LaPd7As2 (lanthanum palladium arsenide) (#139), (100)-oriented surface, 4.1 Å film by r2SCAN meta-GGA → calculated band gap 0.00 eV
Mn-Zn-Ga compound Mn5ZnGa2 (#139), (100)-oriented surface, 3.8 Å film by HSE12 → calculated band gap 0.00 eV
Nb2Mo2O11 (niobium molybdenum oxide) (#166), sheet, 1 layer by HSE06+D3 → calculated band gap 3.72 eV
CaAl2O4 (calcium aluminum oxide) (#11) by revTPSS → calculated band gap 5.25 eV